TaMnGa in I4mm | WC (remark: doubtful: it includes the strain energy of another functional's geometry) | formation energy: -0.1 eV/atom
Pt$_{7}$Ti in I4/mmm, tetragonal | BEEF-vdW | formation energy: -0.5 eV/atom
CdFeHf$_{2}$ in P4/mmm, tetragonal | RPA@r2SCAN (remark: doubtful: it includes the strain energy of another functional's geometry) | formation energy: -0.1 eV/atom
Ga$_{2}$ZnIr$_{2}$Co$_{2}$Ni in P4mm, tetragonal | rVV10 (remark: doubtful: it includes the strain energy of another functional's geometry) | formation energy: -0.1 eV/atom
Pd$_{2}$SrSi$_{2}$ in P4/nmm, tetragonal | MS-B86bl | formation energy: -0.7 eV/atom
GaBiSe4 in Cmmm | MACE-MPA-0 (machine-learned potential) | formation energy: -0.1 eV/atom
LiBiO2 in P21/m | MS2 (remark: doubtful: it includes the strain energy of another functional's geometry) | formation energy: -1.5 eV/atom
RhLi$_{4}$O$_{4}$ in I4/m, tetragonal | HSE06 | formation energy: -1.5 eV/atom